{"compound": "SiGe₃O₈", "space_group": "C2", "method": "PBE+D3(BJ)", "remark": "doubtful: it includes the strain energy of another functional's geometry", "energy relative to the composition-weighted average of GeO₂ and SiO₂ in their P41212 forms [meV per atom]": 6.301}
{"compound": "Si3GeO8", "space_group": "C2", "method": "PBE+D3(BJ)", "remark": "doubtful: it includes the strain energy of another functional's geometry", "energy relative to the composition-weighted average of GeO₂ and SiO₂ in their P41212 forms [meV per atom]": 6.054}
{"compound": "SiGeO4", "space_group": "C2221", "method": "SevenNet-0 (machine-learned potential)", "energy relative to the composition-weighted average of GeO₂ and SiO₂ in their P41212 forms [meV per atom]": 13.87}